Computed values

Rh(111) (clean surface), surface Rh atom (bonded to 9 Rh, and to C of the adsorbate; 0.1 Å above the adsorbate-free surface's top heavy atom; one of 2 alike) beside intact adsorbed CF2, at a coverage of 1.01/nm² | r2SCAN+rVV10 | shortest bond length Rh-Rh: 2.67 Å | longest bond length Rh-Rh: 2.76 Å | bond length Rh-C (to the adsorbate): 2.01 Å